First-principles data

We ran r²SCAN+rVV10 on a single Mg adatom at a B step (with a triangular microfacet) of Au(111) and found that its ΔE(terrace → step foot) is -0.616 eV. When a Ti monomer at a close-packed step on Pt(100) is calculated with PBEsol (remark: the adatom is metastable, as it's lower once it enters or rearranges the surface), the ΔE(terrace → step foot) is -0.336 eV. We ran PBEsol on an isolated Ta adatom at the A-type step (square microfacet) of Pd(111) (remark: the adatom is metastable, as it's lower once it enters or rearranges the surface) and found that its ΔE(terrace → step foot) is -1.662 eV.